According to DFT (r2SCAN), P on the As site (site 1 of 3) in indium gallium aluminum arsenide In3Ga2AlAs6 [P1, triclinic] (1-in-18 replacement) has a unit-cell parameter a of 5.862 Å, a unit cell dimension b of 7.211 Å, a lattice parameter c of 8.316 Å, an average distance from the dopant site to its 4 nearest neighbors of 2.482 Å and an atomic volume change ΔΩ/Ω0 of -0.607 %. At the TM level, a neutral Sn vacancy in Sr6Sn2O [P21/c] (36-atom cell, from the pure elements) (remark: doubtful: it includes the strain energy of another functional's geometry) shows a formation enthalpy of 3.4 eV. In the lab, undoped MgSiO3 (enstatite, Pbca) shows a band gap of 8.8 eV (300 K, normal-incidence specular reflectance). According to LMBJ, Ag substituting for Mg in MgSiO3 post-perovskite [Cmcm] (1 in 12) has a calculated maximum gap around the Fermi energy of 4.471 eV and a calculated occupied-unoccupied gap of 1.300 eV. At the DFT (r2SCAN) level, the (100) surface of intermetallic V4Ru4Ir5 [I4/m, tetragonal] (14.5 Å thick film) (remark: doubtful: it includes the strain energy of another functional's geometry) shows a surface formation energy of 3.3 J/m^2.